| Formula | Symmetry | Case | Functional | Result |
|---|---|---|---|---|
| tetragonal RhAuPb4 | I422 | under uniaxial strain of -1.6% in the [110] direction | PET-OMAD-S (machine-learned potential) | energy relative to the unstrained cell 1.266 meV/atom; uniaxial stress, positive in tension -1.085 GPa |
| orthorhombic IrPtSi2 | Pmn21 | - | PBE | computed band gap 0.0 eV |